At the PBE0-D3(BJ) level, the gas-phase reaction Si(SiH3)Cl3 → Si(SiH3)Cl2 + Cl shows a length of the Si-Cl bond to the dissociating ligand before dissociation of 2.044 angstrom, a total WMBO to the leaving ligand of 0.89, a relaxed bond stiffness (inverse compliance) of the bond being cleaved of 279 N/m, a q_Bader(leaving ligand) in the reactant of -0.75 e and a bond snapping energy (electronic, unrelaxed fragments) of 445 kJ mol⁻¹.